Simulation summary

Crystal & System & Functional & Remark & Result \\
\hline
amorphous In-Zn-O with In:Zn = 1:5 & O atom (bonded to 1 In and 3 Zn; 3.56 Å from the defect) at an O vacancy holding one H (charge -1; as H on metal; the missing O was bonded to 1 In and 3 Zn; nearest metals Zn at 1.6 Å, Zn at 1.9 Å, In at 2.1 Å, Zn at 2.5 Å and Zn at 3.1 Å) & r2SCAN & not checked against measurements; a learned potential made the glass; it may ionize in a larger cell; metals trap two of the electrons, and in HSE06 such forms are almost never as stable as charge +1; without the cell's charged background, about 0.2 eV higher per unit of positive charge; with the core hole its sign may differ & initial-state O 1s binding energy relative to the average for oxygen in the defect-free film 0.15 eV; initial-state O 1s core-level shift (CLS) from the same atom's binding energy in the pristine structure -0.35 eV \\
amorphous InGaZnO$_4$ generated with a cooling rate of 3 K/ps & O atom (bonded to 1 In and 2 Ga; 2.95 Å from the defect) at an O vacancy (charge +2; the missing O was bonded to 2 In and 1 Ga; nearest metals Ga at 2.3 Å, In at 2.5 Å, Zn at 2.6 Å, In at 2.9 Å and Zn at 3.2 Å) & r2SCAN & not checked against measurements; a learned potential made the glass; includes a lasting rearrangement of the glass; without the cell's charged background, about 0.2 eV higher per unit of positive charge; with the core hole its sign may differ & initial-state O 1s binding energy relative to the average for oxygen in the defect-free film 0.56 eV; initial-state O 1s core-level shift (CLS) from the same atom's binding energy in the pristine structure 0.28 eV \\
In-Ga-Zn oxide (amorphous, 1:3:6 metal atomic ratio) & O atom (bonded to 1 In, 1 Ga and 1 Zn; 3.00 Å from the defect) at an O vacancy holding one H (charge +1; as H on metal; the missing O was bonded to 1 Ga and 3 Zn; nearest metals Zn at 1.8 Å, Zn at 1.8 Å, Zn at 2.7 Å, Zn at 2.9 Å and Ga at 2.9 Å) & r2SCAN & not checked against measurements; a learned potential made the glass; includes a lasting rearrangement of the glass; without the cell's charged background, about 0.2 eV higher per unit of positive charge; with the core hole its sign may differ & initial-state O 1s binding energy relative to the average for oxygen in the defect-free film -0.23 eV; initial-state O 1s core-level shift (CLS) from the same atom's binding energy in the pristine structure -0.14 eV \\
amorphous In-Zn-O with In:Zn = 5:1 & O atom (bonded to 3 In and 1 Zn; 3.23 Å from the defect) at an O vacancy (charge +2; the missing O was bonded to 3 In; nearest metals In at 2.3 Å, In at 2.5 Å, In at 3.2 Å, In at 3.6 Å and In at 3.7 Å) & r2SCAN & not checked against measurements; a learned potential made the glass; includes a lasting rearrangement of the glass; without the cell's charged background, about 0.2 eV higher per unit of positive charge; with the core hole its sign may differ & initial-state O 1s binding energy relative to the average for oxygen in the defect-free film 0.62 eV; initial-state O 1s core-level shift (CLS) from the same atom's binding energy in the pristine structure -0.26 eV \\
amorphous In-Ga oxide (In:Ga = 1:5) & O atom (bonded to 3 In and 1 Ga; 3.41 Å from the defect) at an O vacancy (charge +2; the missing O was bonded to 1 In and 2 Ga; nearest metals In at 2.3 Å, Ga at 2.5 Å, Ga at 2.9 Å, Ga at 3.1 Å and Ga at 3.3 Å) & r2SCAN & not checked against measurements; a learned potential made the glass; includes a lasting rearrangement of the glass; without the cell's charged background, about 0.2 eV higher per unit of positive charge; with the core hole its sign may differ & initial-state O 1s binding energy relative to the average for oxygen in the defect-free film 0.44 eV; initial-state O 1s core-level shift (CLS) from the same atom's binding energy in the pristine structure -0.50 eV \\
In-Ga-Zn oxide (amorphous, 3:1:1 metal atomic ratio) & O atom (bonded to 3 In and 1 Zn; 3.89 Å from the defect) at interstitial H (charge -1; as a hydroxyl; nearest metals In at 2.4 Å, In at 2.7 Å, In at 2.7 Å, In at 3.0 Å and Ga at 3.2 Å) & r2SCAN & not checked against measurements; a learned potential made the glass; the structure isn't a minimum in HSE06; it may ionize in a larger cell; metals trap two of the electrons, and in HSE06 such forms are almost never as stable as charge +1; without the cell's charged background, about 0.2 eV higher per unit of positive charge; with the core hole its sign may differ & initial-state O 1s binding energy relative to the average for oxygen in the defect-free film 0.11 eV; initial-state O 1s core-level shift (CLS) from the same atom's binding energy in the pristine structure 0.20 eV \\
amorphous In-Zn-O with In:Zn = 1:2 & O atom (bonded to 2 In and 2 Zn; to 2 In and 3 Zn without the defect; 3.20 Å from the defect) at an O vacancy holding one H (charge +1; as H on metal; the missing O was bonded to 2 In and 2 Zn; nearest metals Zn at 1.9 Å, In at 2.0 Å, Zn at 2.3 Å, In at 2.4 Å and Zn at 3.3 Å) & r2SCAN & not checked against measurements; a learned potential made the glass; without the cell's charged background, about 0.2 eV higher per unit of positive charge; with the core hole its sign may differ & initial-state O 1s binding energy relative to the average for oxygen in the defect-free film -0.65 eV; initial-state O 1s core-level shift (CLS) from the same atom's binding energy in the pristine structure -0.04 eV \\
amorphous In-Ga-O with In:Ga = 3:1 & O atom (bonded to 3 In and 1 Ga; 3.09 Å from the defect) at an O vacancy (charge 0; the missing O was bonded to 2 In and 2 Ga; nearest metals Ga at 1.7 Å, In at 2.3 Å, Ga at 2.4 Å, In at 2.5 Å and Ga at 3.5 Å) & r2SCAN & not checked against measurements; a learned potential made the glass; the structure isn't a minimum in HSE06; it may ionize in a larger cell; with the core hole its sign may differ & initial-state O 1s binding energy relative to the average for oxygen in the defect-free film 0.60 eV; initial-state O 1s core-level shift (CLS) from the same atom's binding energy in the pristine structure 0.24 eV \\
amorphous In-Zn-O with In:Zn = 2:1 & O atom (bonded to 3 In and 1 Zn; 2.89 Å from the defect) at an O vacancy with one H 3.1 Å away (charge -1; as H on metal; the missing O was bonded to 3 In; the metals nearest to the vacant site are In at 1.5 Å, In at 2.1 Å, In at 2.4 Å, Zn at 2.4 Å and In at 3.6 Å) & r2SCAN & not checked against measurements; a learned potential made the glass; it may ionize in a larger cell; metals trap two of the electrons, and in HSE06 such forms are almost never as stable as charge +1; includes a lasting rearrangement of the glass; without the cell's charged background, about 0.2 eV higher per unit of positive charge; with the core hole its sign may differ & initial-state O 1s binding energy relative to the average for oxygen in the defect-free film 0.62 eV; initial-state O 1s core-level shift (CLS) from the same atom's binding energy in the pristine structure 0.39 eV \\
amorphous In-Ga-O with In:Ga = 1:1 & O atom (bonded to 2 In and 2 Ga; 3.84 Å from the defect) at interstitial H (charge -1; as H on metal; nearest metals Ga at 1.7 Å, Ga at 2.0 Å, In at 3.1 Å, In at 3.1 Å and In at 3.3 Å) & r2SCAN & not checked against measurements; a learned potential made the glass; usually not the lowest form at this charge; without the cell's charged background, about 0.2 eV higher per unit of positive charge; with the core hole its sign may differ & initial-state O 1s binding energy relative to the average for oxygen in the defect-free film -0.30 eV; initial-state O 1s core-level shift (CLS) from the same atom's binding energy in the pristine structure -0.23 eV \\
amorphous In-Ga-O with In:Ga = 1:2 & O atom (bonded to 1 In and 2 Ga; 2.73 Å from the defect) at interstitial H (charge -1; as H on metal; nearest metals Ga at 1.6 Å, In at 2.1 Å, Ga at 2.8 Å, Ga at 2.8 Å and Ga at 2.8 Å) & r2SCAN & not checked against measurements; a learned potential made the glass; usually not the lowest form at this charge; without the cell's charged background, about 0.2 eV higher per unit of positive charge; with the core hole its sign may differ & initial-state O 1s binding energy relative to the average for oxygen in the defect-free film 0.37 eV; initial-state O 1s core-level shift (CLS) from the same atom's binding energy in the pristine structure 0.03 eV \\
amorphous Ga-Zn-O with Ga:Zn = 2:1 & O atom (bonded to 2 Ga and 1 Zn; 3.09 Å from the defect) at an O vacancy (charge 0; the missing O was bonded to 3 Ga; nearest metals Ga at 1.4 Å, Ga at 1.9 Å, Ga at 2.7 Å, Zn at 3.2 Å and Ga at 3.5 Å) & r2SCAN & not checked against measurements; a learned potential made the glass; with the core hole its sign may differ & initial-state O 1s binding energy relative to the average for oxygen in the defect-free film 0.11 eV; initial-state O 1s core-level shift (CLS) from the same atom's binding energy in the pristine structure 0.01 eV \\
In-Ga-Zn oxide (amorphous, 2:1:3 metal atomic ratio) & O atom (bonded to 3 In and 1 Ga; to 3 In without the defect; 2.71 Å from the defect) at interstitial H (charge +1; as a hydroxyl; nearest metals Zn at 2.3 Å, Ga at 2.5 Å, Ga at 2.6 Å, In at 2.6 Å and In at 2.9 Å) & r2SCAN & not checked against measurements; a learned potential made the glass; without the cell's charged background, about 0.2 eV higher per unit of positive charge; with the core hole its sign may differ & initial-state O 1s binding energy relative to the average for oxygen in the defect-free film 0.16 eV; initial-state O 1s core-level shift (CLS) from the same atom's binding energy in the pristine structure 0.20 eV \\
amorphous In-Ga oxide (In:Ga = 2:1) & O atom (neighbours Ga at 1.98 Å (which has 5 O), In at 2.11 Å (6 O), In at 2.16 Å (6 O), In at 2.19 Å (6 O)), defect-free, quenched sample 5 & r2SCAN & not checked against measurements; a learned potential made the glass & initial-state O 1s binding energy relative to the average for oxygen in the defect-free film 0.07 eV \\
In-Ga-Zn oxide (amorphous, 5:1:6 metal atomic ratio) & O atom (bonded to 2 In and 1 Zn; 2.76 Å from the defect) at an O vacancy with one H 2.5 Å away (charge -1; as H on metal; the missing O was bonded to 3 In; the metals nearest to the vacant site are In at 1.9 Å, In at 2.2 Å, In at 2.4 Å, In at 2.5 Å and Ga at 3.6 Å) & r2SCAN & not checked against measurements; a learned potential made the glass; it may ionize in a larger cell; metals trap two of the electrons, and in HSE06 such forms are almost never as stable as charge +1; includes a lasting rearrangement of the glass; without the cell's charged background, about 0.2 eV higher per unit of positive charge; with the core hole its sign may differ & initial-state O 1s binding energy relative to the average for oxygen in the defect-free film -0.08 eV; initial-state O 1s core-level shift (CLS) from the same atom's binding energy in the pristine structure 0.04 eV \\
amorphous Ga2O3 & O atom (bonded to 3 Ga; 3.89 Å from the defect) at an O vacancy holding one H (charge +1; as H on metal; the missing O was bonded to 3 Ga; nearest metals Ga at 1.8 Å, Ga at 2.1 Å, Ga at 2.4 Å, Ga at 3.2 Å and Ga at 3.5 Å) & r2SCAN & not checked against measurements; a learned potential made the glass; without the cell's charged background, about 0.2 eV higher per unit of positive charge; with the core hole its sign may differ & initial-state O 1s binding energy relative to the average for oxygen in the defect-free film -0.03 eV; initial-state O 1s core-level shift (CLS) from the same atom's binding energy in the pristine structure 0.06 eV \\
In-Ga-Zn oxide (amorphous, 10:1:1 metal atomic ratio) & O atom (bonded to 2 In and 1 Zn; to 3 In and 1 Zn without the defect; 3.30 Å from the defect) at an O vacancy (charge +2; the missing O was bonded to 2 In and 1 Zn; nearest metals Zn at 1.7 Å, In at 2.5 Å, In at 2.6 Å, In at 3.4 Å and In at 3.5 Å) & r2SCAN & not checked against measurements; a learned potential made the glass; without the cell's charged background, about 0.2 eV higher per unit of positive charge; with the core hole its sign may differ & initial-state O 1s binding energy relative to the average for oxygen in the defect-free film -0.17 eV; initial-state O 1s core-level shift (CLS) from the same atom's binding energy in the pristine structure -0.62 eV \\
In-Ga-Zn oxide (amorphous, 1:4:1 metal atomic ratio) & O atom (bonded to 2 In, 1 Ga and 1 Zn; 3.03 Å from the defect) at an O vacancy (charge 0; the missing O was bonded to 3 Ga; nearest metals Ga at 1.2 Å, Ga at 1.7 Å, Ga at 3.0 Å, Zn at 3.1 Å and Ga at 3.5 Å) & r2SCAN & not checked against measurements; a learned potential made the glass; with the core hole its sign may differ & initial-state O 1s binding energy relative to the average for oxygen in the defect-free film -0.20 eV; initial-state O 1s core-level shift (CLS) from the same atom's binding energy in the pristine structure -0.17 eV \\
amorphous In-Zn-O with In:Zn = 1:3 & O atom (bonded to 1 In and 3 Zn; 3.48 Å from the defect) at an O vacancy holding one H (charge -1; as H on metal; the missing O was bonded to 3 In and 1 Zn; nearest metals In at 1.6 Å, In at 2.0 Å, Zn at 2.3 Å, In at 2.7 Å and In at 3.6 Å) & r2SCAN & not checked against measurements; a learned potential made the glass; it may ionize in a larger cell; metals trap two of the electrons, and in HSE06 such forms are almost never as stable as charge +1; without the cell's charged background, about 0.2 eV higher per unit of positive charge; with the core hole its sign may differ & initial-state O 1s binding energy relative to the average for oxygen in the defect-free film -0.27 eV; initial-state O 1s core-level shift (CLS) from the same atom's binding energy in the pristine structure -0.07 eV \\
amorphous In-Ga-Zn oxide (In:Ga:Zn = 2:1:2) & O atom (neighbours Zn at 1.95 Å (which has 4 O), Ga at 2.15 Å (5 O), In at 2.18 Å (6 O), In at 2.24 Å (6 O); 3.5 Å from the defect) at an O vacancy (charge 0; the missing O was bonded to 2 Ga and 1 Zn; nearest metals Ga at 1.3 Å, Zn at 1.9 Å, Ga at 2.7 Å, Zn at 2.8 Å and In at 3.4 Å) & r2SCAN & not checked against measurements; a learned potential made the glass; includes a lasting rearrangement of the glass; with the core hole its sign may differ & initial-state O 1s binding energy relative to the average for oxygen in the defect-free film 0.13 eV; initial-state O 1s core-level shift (CLS) from the same atom's binding energy in the pristine structure 1.02 eV \\
amorphous In-Ga-Zn oxide (In:Ga:Zn = 1:2:1) & O atom (bonded to 3 Ga; 2.97 Å from the defect) at an O vacancy (charge +2; the missing O was bonded to 2 Ga and 1 Zn; nearest metals Ga at 2.5 Å, Zn at 2.7 Å, Ga at 2.7 Å, Ga at 2.9 Å and Ga at 3.1 Å) & r2SCAN & not checked against measurements; a learned potential made the glass; without the cell's charged background, about 0.2 eV higher per unit of positive charge; with the core hole its sign may differ & initial-state O 1s binding energy relative to the average for oxygen in the defect-free film 0.62 eV; initial-state O 1s core-level shift (CLS) from the same atom's binding energy in the pristine structure 0.35 eV \\
amorphous form of In$_2$O$_3$ & O atom (bonded to 4 In; 3.70 Å from the defect) at an O vacancy holding one H (charge +1; as H on metal; the missing O was bonded to 3 In; nearest metals In at 2.1 Å, In at 2.2 Å, In at 2.3 Å, In at 3.1 Å and In at 3.2 Å) & r2SCAN & not checked against measurements; a learned potential made the glass; without the cell's charged background, about 0.2 eV higher per unit of positive charge; with the core hole its sign may differ & initial-state O 1s binding energy relative to the average for oxygen in the defect-free film 0.25 eV; initial-state O 1s core-level shift (CLS) from the same atom's binding energy in the pristine structure 0.07 eV \\
In-Ga-Zn oxide (amorphous, 3:2:1 metal atomic ratio) & O atom (bonded to 1 In and 2 Ga; to 2 In and 2 Ga without the defect; 2.35 Å from the defect) at an O vacancy (charge +2; the missing O was bonded to 1 In and 2 Ga; nearest metals Ga at 1.9 Å, Ga at 2.1 Å, In at 2.1 Å, In at 3.3 Å and Ga at 3.5 Å) & r2SCAN & not checked against measurements; a learned potential made the glass; includes a lasting rearrangement of the glass; without the cell's charged background, about 0.2 eV higher per unit of positive charge; with the core hole its sign may differ & initial-state O 1s binding energy relative to the average for oxygen in the defect-free film 0.61 eV; initial-state O 1s core-level shift (CLS) from the same atom's binding energy in the pristine structure 0.80 eV \\
In-Ga-Zn oxide (amorphous, 2:3:1 metal atomic ratio) & O atom (neighbours Ga at 1.86 Å (which has 5 O), Ga at 1.87 Å (4 O), Ga at 1.93 Å (5 O)), defect-free, melt-quenched sample 4 & r2SCAN & not checked against measurements; a learned potential made the glass & initial-state O 1s binding energy relative to the average for oxygen in the defect-free film 0.62 eV \\
amorphous Ga-Zn-O with Ga:Zn = 1:1 & O atom (bonded to 1 Ga and 3 Zn; 3.23 Å from the defect) at an O vacancy holding one H (charge +1; as H on metal; the missing O was bonded to 1 Ga and 2 Zn; nearest metals Zn at 1.7 Å, Zn at 2.0 Å, Ga at 2.9 Å, Ga at 3.0 Å and Ga at 3.4 Å) & r2SCAN & not checked against measurements; a learned potential made the glass; without the cell's charged background, about 0.2 eV higher per unit of positive charge; with the core hole its sign may differ & initial-state O 1s binding energy relative to the average for oxygen in the defect-free film 0.56 eV; initial-state O 1s core-level shift (CLS) from the same atom's binding energy in the pristine structure -0.04 eV \\
amorphous Ga-Zn oxide (Ga:Zn = 1:2) & O atom (bonded to 1 Ga and 3 Zn; 2.97 Å from the defect) at an O vacancy (charge +2; the missing O was bonded to 2 Ga and 2 Zn; nearest metals Zn at 2.1 Å, Ga at 2.2 Å, Ga at 2.5 Å, Zn at 2.6 Å and Zn at 3.1 Å) & r2SCAN & not checked against measurements; a learned potential made the glass; includes a lasting rearrangement of the glass; without the cell's charged background, about 0.2 eV higher per unit of positive charge; with the core hole its sign may differ & initial-state O 1s binding energy relative to the average for oxygen in the defect-free film 0.15 eV; initial-state O 1s core-level shift (CLS) from the same atom's binding energy in the pristine structure -0.04 eV \\
In-Ga-Zn oxide (amorphous, 1:1:2 metal atomic ratio) & O atom (bonded to 3 In and 1 Zn; 3.76 Å from the defect) at an O vacancy (charge +2; the missing O was bonded to 1 In, 1 Ga and 1 Zn; nearest metals In at 2.2 Å, Ga at 2.3 Å, Zn at 2.4 Å, Zn at 3.2 Å and Zn at 3.3 Å) & r2SCAN & not checked against measurements; a learned potential made the glass; without the cell's charged background, about 0.2 eV higher per unit of positive charge; with the core hole its sign may differ & initial-state O 1s binding energy relative to the average for oxygen in the defect-free film 0.20 eV; initial-state O 1s core-level shift (CLS) from the same atom's binding energy in the pristine structure 0.40 eV \\
In-Ga-Zn oxide (amorphous, 1:3:2 metal atomic ratio) & O atom (bonded to 1 In, 1 Ga and 2 Zn; 2.55 Å from the defect) at an O vacancy (charge 0; the missing O was bonded to 2 Ga and 1 Zn; nearest metals Ga at 1.5 Å, Ga at 1.5 Å, Zn at 2.0 Å, Ga at 2.9 Å and Zn at 3.5 Å) & r2SCAN & not checked against measurements; a learned potential made the glass; with the core hole its sign may differ & initial-state O 1s binding energy relative to the average for oxygen in the defect-free film 0.11 eV; initial-state O 1s core-level shift (CLS) from the same atom's binding energy in the pristine structure 0.14 eV \\
amorphous Ga-Zn-O with Ga:Zn = 5:1 & O atom (bonded to 2 Ga and 1 Zn; 2.58 Å from the defect) at an O vacancy (charge +2; the missing O was bonded to 2 Ga and 1 Zn; nearest metals Ga at 1.8 Å, Zn at 2.4 Å, Ga at 2.5 Å, Ga at 3.2 Å and Ga at 3.5 Å) & r2SCAN & not checked against measurements; a learned potential made the glass; without the cell's charged background, about 0.2 eV higher per unit of positive charge; with the core hole its sign may differ & initial-state O 1s binding energy relative to the average for oxygen in the defect-free film 0.28 eV; initial-state O 1s core-level shift (CLS) from the same atom's binding energy in the pristine structure 0.41 eV \\
amorphous In-Zn oxide (In:Zn = 1:1) & O atom (bonded to 2 In and 2 Zn; 3.23 Å from the defect) at an O vacancy with one H 4.2 Å away (charge +1; as H on metal; the missing O was bonded to 3 In and 1 Zn; the metals nearest to the vacant site are In at 2.0 Å, In at 2.3 Å, In at 2.5 Å, Zn at 2.6 Å and Zn at 2.6 Å) & r2SCAN & not checked against measurements; a learned potential made the glass; without the cell's charged background, about 0.2 eV higher per unit of positive charge; with the core hole its sign may differ & initial-state O 1s binding energy relative to the average for oxygen in the defect-free film 0.22 eV; initial-state O 1s core-level shift (CLS) from the same atom's binding energy in the pristine structure 0.07 eV \\